amorphous InGaZnO4, H atom (neighbours Ga at 1.54 Å (which has 3 O); nearest O at 2.39 and 2.78 Å) at an O vacancy holding one H (charge -1; as H on metal; the missing O was bonded to 1 In and 2 Ga; nearest metals Ga at 1.5 Å, Zn at 1.6 Å, Zn at 2.3 Å, Ga at 2.5 Å and Ga at 3.0 Å)
functional: HSE06 on r2SCAN geometries
remark: such values missed their lab check, which had only other elements; a learned potential made the glass; metals trap two of the electrons, and in HSE06 such forms are almost never as stable as charge +1
²H NMR quadrupolar coupling parameter C_Q: 0.077 MHz
EFG tensor asymmetry: 0.09